[G0W0@ωB97X-D3(BJ)//ωB97X-D3(BJ)] gaseous SiH2(iBu), name: dihydrido(isobutyl)silicon (remark: not checked against measurements): binding energy of occupied level 1 (counted from the highest, with levels of like energy grouped) = 8.2 eV, binding energy of occupied level 2 (counted from the highest, with levels of like energy grouped) = 11.0 eV, binding energy of occupied level 3 (counted from the highest, with levels of like energy grouped) = 11.8 eV, binding energy of occupied level 4 (counted from the highest, with levels of like energy grouped) = 12.0 eV, binding energy of occupied level 5 (counted from the highest, with levels of like energy grouped) = 12.3 eV, binding energy of occupied level 6 (counted from the highest, with levels of like energy grouped) = 12.5 eV
[rev-vdW-DF2//r2SCAN+rVV10] amorphous SiO2 with 1.4 free OH per nm², ligand transfer O* + POCl3 → O-POCl2* + Cl*, which hands Cl to a top Si atom (originally bonded to 4 O), 1.45 nm² cell (remark: not checked against measurements; a lower path may exist; one patch of a glass that a learned potential made; the site is in a strained three-membered ring; the surface is metastable, as it has a lower form): activation barrier (from the adsorbed state) = 2.18 eV, transition-state energy (relative to the separated reactants) = 1.45 eV, reverse barrier = 3.12 eV, overall barrier (largest rise from any state to a later one) = 2.18 eV
[RPBE//r2SCAN+rVV10] bare AlN(10-10) slab, etch step SF6(g) → 3 F (each on 1 Al) + SF3 (on 1 N) (SF6 breaking its S-F bond), 0.93 nm² cell (remark: not checked against measurements; a spin crossing wasn't calculated): activation barrier (from the adsorbed state) = 0.11 eV, transition-state energy (relative to the separated reactants) = 0.33 eV, reverse barrier = 5.16 eV, overall barrier (largest rise from any state to a later one) = 0.33 eV
[r2SCAN] Ni2Al3 (P-3m1), freestanding 1.11-nm-thick (10-10)-oriented thin film, 10 atomic layers, both faces Al-terminated: relaxed interlayer spacing (layers 1 and 2 from the top) = 1.071 Å, relaxed interlayer spacing (layers 2 and 3 from the top) = 1.182 Å, relaxed interlayer spacing (layers 3 and 4 from the top) = 1.116 Å
[HSE06] diamond-cubic Ge (Fd-3m), interstitial Zn, at the measured lattice, charge +1, spin 1/2, about Td symmetry, nucleus: Ge with 4 Ge at 2.44 to 2.45 Å, 8.5 Å from the atom with the most spin, mean of 12 alike (remark: probably depends on the cell's size): net spin on the atom (in its Voronoi cell) = 0.003 electrons
[r2SCAN molecular dynamics] monoclinic HfO2(-111), bare before 6.9 nm⁻² of HBr was added, recoil ejection of HBr from the surface, kick along the outward normal to the group HBr as a whole, which has no covalent bonds to the surface and whose Br is outermost, 1.31 nm² cell at 0 K (remark: not checked against measurements): threshold recoil energy = 0.301 eV, ratio of the threshold recoil energy to the frozen-atom removal energy = 0.83
[HSE06 on r2SCAN geometries] a-In-Zn-O (cation ratio In:Zn = 1:2), In atom (bonded to 5 O; 3.93 Å from the defect) at interstitial H (charge -1; as H on metal; nearest metals Zn at 1.7 Å, Zn at 1.8 Å, In at 2.9 Å, Zn at 3.0 Å and Zn at 3.2 Å) (remark: such values missed their lab check, which had only other elements; a learned potential made the glass; usually not the lowest form at this charge; the sign means little, as η is near 1): quadrupole coupling C_Q of ¹¹⁵In = -156 MHz
[DLPNO-CCSD(T)/CBS//B3LYP-D4 plus ωB97M-V/SMD solvation] Si–C cleavage reaction Si(OH)2F–CH3 + F⁻ + NH4⁺ in water (cluster model of low-k OSG), 3 further explicit waters, etchant at 1 mol/L, its parts already together, associative path (remark: this method missed its lab check; the change with temperature is unreliable): log10 of the Eyring rate per bond in s⁻¹ (80 °C, 1 mol/L of preassociated etchant) = -14.4
[r2SCAN] β-Ga2O3 (space group C2/m) doped with 6.3×10²⁰ cm⁻³ Ti substituting for 1.67% of the Ga, periodic array of neutral dopants, site beside 6 O, at the undoped r2SCAN lattice, no spin-orbit coupling (remark: not checked against measurements; dopant states pin the Fermi level, so the carrier count is an estimate): Fermi level above the conduction band edge (undoped host with as many electrons in rigid bands) = 0.317 eV, density of states at the Fermi level (undoped host with as many electrons in rigid bands) = 6.2e+20 per eV per cm³
[a mean-field microkinetic model on r2SCAN+rVV10//rev-vdW-DF2 (worse than guessing on published processes)] Co(acac)2/N2O thermal ALD process for Co on Co(0001), doses: 10 Pa for 2 s then 100 Pa for 10 s, with 5 s purges, acac: acetylacetonate (remark: this model missed its lab check; the model has no sink for the precursor's carbon, so any that stays limits growth; the precursor may be bound too weakly, as this method favours another spin; saturation is unsure, as dense layers rebuild the surface): lowest temperature of the ALD window (scanned from 50 to 400 °C) = 275 °C
[HSE06] ordered Hf0.5Zr0.5O2 (Pc), complex of the Zr vacancy and substitutional W on the Hf site, polar orthorhombic phase, Hf and Zr in alternate (001) planes, charge -3, spin 1/2, about C1 symmetry, nucleus: Hf with 7 O at 1.98 to 2.36 Å, 3.74 Å from the atom with the most spin (remark: hardly checked against measurements for such a metal; the isotropic part lacks core polarization): principal ¹⁷⁷Hf hyperfine value (smallest in size) = 3.01 MHz, principal ¹⁷⁷Hf hyperfine value (middle in size) = 3.11 MHz, principal ¹⁷⁷Hf hyperfine value (largest in size) = 4.44 MHz
[PBEsol on HSE06 geometries] 3C-SiC (F-43m), Ag on Si's site, 3C polytype, charge -1, spin 1, about C3v symmetry, nucleus: C with 3 Si at 1.81 Å and 1 Ag at 2.12 Å, 3.52 Å from the atom with the most spin: isotropic ¹³C hyperfine coupling a = -1.15 MHz, axial ¹³C hyperfine coupling b (A∥ = a + 2b) = -0.48 MHz, net spin on the atom (in its Voronoi cell) = 0.041 electrons
[r2SCAN] Nb4N3 (I4/mmm), vacancy-mediated migration of Cr, on Nb's site, paired with a vacancy of Nb (remark: not checked against measurements; activation energies built on it missed their lab check): migration barrier (within the (001) plane) = 3.43 eV, upper bound on the migration barrier (in all three dimensions) = 4.23 eV, top of the highest hop in which the guest moves (above the lowest guest-vacancy pair) = 1.90 eV
[HISS] a Ge vacancy near the interface of pseudomorphic Si0.5Ge0.5 on Si(001), 2.1 Å into the Si0.5Ge0.5 from interface 1, at a site bonded to 4 Si (remark: one site in one model; a nearby site is lower; a lower state of another sort isn't counted; not converged with the cell's size; the same calculation in HSE06 missed its lab check): effective correlation energy U (charge -1) = 0.15 eV
[LAK on r2SCAN geometries] F-43m AlAs with [S_As] = 1.4×10²¹ cm⁻³ (6.25% of As sites), periodic array of neutral dopants, at the undoped r2SCAN lattice, no spin-orbit coupling (remark: the same calculation in HSE06 missed its lab check): calculated change in the band gap on doping (between the host-like band edges) = 0.046 eV
[PBEsol] NH2/NH-terminated β-Si3N4(0001) (6.0 NH2 nm⁻², 6.0 NH nm⁻²), band of the Si-N stretch of NH2 bonded to Hf and Si (the higher in wavenumber of 2 such; 3 modes per cell) at the reacting site after the step N-H* + HfBr4 → N-HfBr3* + HBr, 1.5 nm² cell (remark: not checked against measurements; the product may have lower forms; rough, from few k-points): infrared intensity (per cell, summed over both in-plane directions) = 540 km/mol
[PBEsol ΔSCF on r2SCAN+rVV10 geometries] pristine α-Al2O3(0001), C atom (bonded to 2 H, N and C; 3.3 Å above the adsorbate-free surface's top heavy atom; one of 2 alike) of intact adsorbed Ta(NtBu)(NEt2)3, coverage 0.73 per nm² (remark: its lab check passed, but had no case like this; partly dissociated, with a bond stretched by over 18%): core-level C 1s binding energy (from the vacuum level of the adsorbate-free surface, calibrated to one measured line) = 290.77 eV
[transition-state theory with Eckart tunneling on r2SCAN-D4//ωB97X-D3(BJ)] ligand redistribution TiI4(g) + Ga(CH3)3(g) → Ti(CH3)I3(g) + Ga(CH3)2I(g) (remark: not checked against measurements): log10 of the rate constant in cm³ molecule⁻¹ s⁻¹ (100 °C, high-pressure limit) = -19.5, log10 of the rate constant in cm³ molecule⁻¹ s⁻¹ (200 °C, high-pressure limit) = -18.4, log10 of the rate constant in cm³ molecule⁻¹ s⁻¹ (300 °C, high-pressure limit) = -17.7, log10 of the rate constant in cm³ molecule⁻¹ s⁻¹ (400 °C, high-pressure limit) = -17.2
[PBEsol] polar orthorhombic (Pca21) HfO2 with Al on 3.12% of the cation sites and H on 1.56% of the anion sites, stress-free, one quasi-random Hf31AlO63H cell, uniform polarization reversal with oxygen crossing the cation planes, through Pbcm (remark: not checked against measurements): switching barrier = 161.2 meV per formula unit, energy of the reversed state relative to the start, with the dopants left in place = 16.7 meV per formula unit, spontaneous polarization (half the charge switched along c) = 70.2 μC/cm²
[HISS] an O vacancy near the interface of nitrided SiO2 on 4H-SiC(11-20), 2.0 Å into the amorphous SiO2 from interface 1, at a site bonded to 2 Si (remark: one site in one model; a metastable level in HSE06; the same calculation in HSE06 missed its lab check): transition level above valence band of 4H-SiC (+2/+1) = 0.86 eV
[LAK on r2SCAN geometries] a-Ga-Zn-O (cation ratio Ga:Zn = 1:2), Ga atom (bonded to 4 O at 1.80 to 1.88 Å), defect-free, quenched sample 7 (remark: such values missed their lab check; a learned potential made the glass): quadrupole coupling C_Q of ⁷¹Ga = -8.3 MHz
[r2SCAN+rVV10] Br/1H-WS2 (one Br atom, pristine free-standing monolayer) (remark: barely checked against measurements): binding energy (at its deepest site, against the free atom, positive if bound) = 0.68 eV, energy relative to ½ Br2 (at its deepest site) = 0.47 eV
[r2SCAN+rVV10//rev-vdW-DF2] reaction Ru(C2H5)(Cp)* → Ru(C2H5)* + (Cp)* on Ru(10-11) (remark: the same calculation in rev-vdW-DF2 missed its lab check; an adsorbate's ring lies on the surface, and has nearly left its metal; the barrier may be too low, as DFT didn't follow the whole path): activation barrier from the adsorbed reactant = 0.12 eV
[rev-vdW-DF2] reaction Ni(CH3C(O)CHC(CH2)O)(acac)* → Ni(acac)* + CH3C(O)CHC(CH2)O* on Si-terminated NiSi2(111), acac: acetylacetonate (remark: the barrier may be far too high, as the path may not begin at the reactant's lowest pose): Ni-O distance in the transition state (breaking bond) = 3.16 Å, magnitude of the transition state's imaginary frequency (rigid slab) = 42 cm-1, net Bader charge on the adsorbate in the transition state = -2.17 e